Calculated properties

DFT-r2SCAN predicts that a neutral O interstitial in Al [Fm-3m] (27-atom cell, from the pure elements) (remark: doubtful) has a formation energy of -3.69 eV.
vdW-DF2 predicts that a neutral Pt vacancy in PtSi4Ti3 [No. 6] (32-atom cell, from the pure elements) (remark: doubtful: it includes the strain energy of another functional's geometry) has a formation energy of 0.31 eV.
DFT-PBEsol gives a neutral Sr vacancy in Au2Pd3Sr [No. 191] (36-atom cell, from the pure elements) a formation energy of 4.75 eV.
AM05 gives a neutral interstitial O atom in Lu5Tl3 [No. 193] (32-atom cell, Tl-rich) (remark: doubtful: it includes the strain energy of another functional's geometry) a formation energy of -5.60 eV.
MS-PBEl gives a neutral Al vacancy in Ti2WAl [P4/mmm] (32-atom cell, from the pure elements) (remark: doubtful: it includes the strain energy of another functional's geometry) a formation energy of 3.03 eV.
optPBE-vdW gives a neutral Cd vacancy (site 3 of 4) in Mg2Cd4SeTe5 [Pmm2] (24-atom cell, from the pure elements) (remark: doubtful: it includes the strain energy of another functional's geometry) a formation energy of 2.75 eV.
BEEF-vdW gives neutral antisite Hf on the Zn sublattice in C2Hf4InZn [No. 187] (32-atom cell, from the pure elements) (remark: doubtful: it includes the strain energy of another functional's geometry) a formation energy of 0.58 eV.
MACE-MPA-0 (machine-learned potential) gives a neutral Pt vacancy (next to 4 Co, 4 Ni and 4 Pt) in CoNi2Pt2 [No. 107] (25-atom cell, from the pure elements) a formation energy of 1.76 eV.
optB88-vdW gives a neutral In vacancy in Ba2SrInO [P4/mmm] (40-atom cell, from the pure elements) (remark: doubtful) a formation energy of 1.98 eV.
DFT-HSE06 predicts that neutral antisite N on the C sublattice (site 2 of 2) in C4NNb5 [No. 166] (40-atom cell, from the pure elements) (remark: doubtful: it includes the strain energy of another functional's geometry) has a formation energy of -0.87 eV.
DFT-r2SCAN predicts that a neutral Ar interstitial in SrZnB2O5 [C2] (27-atom cell, from the pure elements) has a formation energy of 2.93 eV.
DFT-PBEsol gives a neutral Co vacancy in CoCr2 [No. 139] (27-atom cell, Co-rich) a formation energy of 2.65 eV.
MACE-MPA-0 (machine-learned potential) predicts that neutral antisite Sb on the Ga sublattice (site 2 of 4) in AlGa4InSb6 [No. 6] (24-atom cell, from the pure elements) has a formation energy of 1.00 eV.
r²SCAN+rVV10 predicts that a neutral I vacancy in TlMnAsI6 [P312] (27-atom cell, from the pure elements) (remark: doubtful: it includes the strain energy of another functional's geometry) has a formation energy of 2.05 eV.
DFT-r2SCAN gives a neutral Ta-on-Nb antisite (site 2 of 5) in TaNb14Sn [P4/mmm] (32-atom cell, from the pure elements) a formation energy of 0.08 eV.
DFT-r2SCAN gives a neutral La vacancy (14-fold site) in Ge4La3Pd2Pt2 [No. 71] (33-atom cell, from the pure elements) a formation energy of 4.46 eV.
DFT-HSE06 gives a neutral Te vacancy (site 4 of 4) in Cd3Te4Zn [No. 26] (32-atom cell, from the pure elements) (remark: doubtful: it includes the strain energy of another functional's geometry) a formation energy of 3.04 eV.
r²SCAN+D3(BJ) gives a neutral Te vacancy (site 3 of 4) in NbTaTe8Zr2 [No. 164] (36-atom cell, from the pure elements) (remark: doubtful: a reported test of magnetic order or of stability may not show what is said of it) a formation energy of 2.78 eV.
BEEF-vdW predicts that neutral antisite Sn on the Zr sublattice (site 1 of 2) in Se10Sn2TiZr2 [No. 156] (45-atom cell, from the pure elements) (remark: doubtful: it includes the strain energy of another functional's geometry) has a formation energy of 3.65 eV.
PET-MAD-S 1.6 (machine-learned potential) gives a neutral S vacancy (site 3 of 7) in S7SeSnW3 [No. 156] (36-atom cell, from the pure elements) (remark: doubtful: it includes the strain energy of another functional's geometry) a formation energy of -0.85 eV.
DFT-PBEsol predicts that a neutral native Ba interstitial in BaCu3S3 [No. 148] (28-atom cell, from the pure elements) has a formation energy of -3.25 eV.
SevenNet-l3i5 (machine-learned potential) predicts that a neutral native Ge interstitial in Ag2FeGeSe4 [No. 31] (32-atom cell, from the pure elements) has a formation energy of 0.85 eV.
DFT-HSE06 predicts that a neutral Mg interstitial in Mg2PbF6 [P-31m] (27-atom cell, from the pure elements) (remark: doubtful: it includes the strain energy of another functional's geometry) has a formation energy of 1.19 eV.
DFT-r2SCAN gives a neutral Ru vacancy (13-fold site) in Ge2NbRu3 [No. 123] (24-atom cell, from the pure elements) a formation energy of 1.69 eV.